r²SCAN gives a Si dangling bond (backed by two Si and one Ge, a centre of the Pb family) near the interface of SiO2 on pseudomorphic Si0.75Ge0.25(001) with the in-plane lattice constant of Si (0.9 Å into the Si0.75Ge0.25 from interface 1, total charge -1, reaction: Si-H → bare Si + H in a nearby bond) (remark: one path at one site in one model; the bonds that change differ from those named; the products have a lower arrangement; the same calculation in HSE06 missed its lab check) an energy of the final state relative to the neutral passivated site alone and an electron at the conduction edge of Si0.75Ge0.25 of 2.60 eV.